| Formula | Case | Theory | Remark | Electron-impact ionisation rate coefficient for Maxwellian electrons at kT = 2 eV [m³/s] | Electron-impact ionisation rate coefficient for Maxwellian electrons at kT = 3 eV [m³/s] | Electron-impact ionisation rate coefficient for Maxwellian electrons at kT = 5 eV [m³/s] | Electron-impact ionisation rate coefficient for Maxwellian electrons at kT = 10 eV [m³/s] |
|---|---|---|---|---|---|---|---|
| gaseous SiBr3 | name: tribromosilyl radical | binary-encounter-Bethe (BEB) theory on Hartree-Fock orbitals with an ωB97M-V threshold | not checked against measurements | 4.5e-16 | 3.6e-15 | 2.3e-14 | 1.1e-13 |
| gaseous Sn(OH)(OiPr) | name: hydroxo(isopropoxo)tin | binary-encounter-Bethe (BEB) theory on Hartree-Fock orbitals with an ωB97M-V threshold | not checked against measurements | 3.1e-16 | 2.6e-15 | 1.7e-14 | 9.5e-14 |
| gaseous BiF5 | name: bismuth pentafluoride | binary-encounter-Bethe (BEB) theory on Hartree-Fock orbitals with an ωB97M-V threshold | not checked against measurements | 6.3e-18 | 1.5e-16 | 2.4e-15 | 2.5e-14 |
| gaseous GeCl3(dmp) | name: trichloro(3-dimethylaminopropyl)germane | binary-encounter-Bethe (BEB) theory on Hartree-Fock orbitals with an ωB97M-V threshold | not checked against measurements | 4.7e-16 | 4.2e-15 | 3.1e-14 | 1.7e-13 |
| gaseous SeMe(SH) | name: methyl(sulfanyl)selenium | binary-encounter-Bethe (BEB) theory on Hartree-Fock orbitals with an ωB97M-V threshold | not checked against measurements | 5.4e-16 | 3.7e-15 | 2e-14 | 9.1e-14 |
| gaseous ZnEt2(py) | name: diethyl(pyridine)zinc | binary-encounter-Bethe (BEB) theory on Hartree-Fock orbitals with an ωB97M-V threshold | not checked against measurements | 9.2e-16 | 6.2e-15 | 3.6e-14 | 1.8e-13 |
| gaseous PtF5 | name: platinum pentafluoride | binary-encounter-Bethe (BEB) theory on Hartree-Fock orbitals with an ωB97M-V threshold | not checked against measurements; its ionization threshold is unsure; Hartree-Fock's electronic state may differ from DFT's | 1.2e-17 | 2.2e-16 | 3e-15 | 2.9e-14 |
| gaseous HfCl(OMe)3 | name: chlorotrimethoxohafnium | binary-encounter-Bethe (BEB) theory on Hartree-Fock orbitals with an ωB97M-V threshold | not checked against measurements; Hartree-Fock's electronic state may differ from DFT's | 3.4e-16 | 3.1e-15 | 2.2e-14 | 1.2e-13 |